DFT results

[LDA] Ba2ZnCd3O6 (space group C2) (remark: doubtful: it includes the strain energy of another functional's geometry): E_mix (ref. BaZn₂O₃ and BaCd₂O₃, both Immm) = 14.59 meV/atom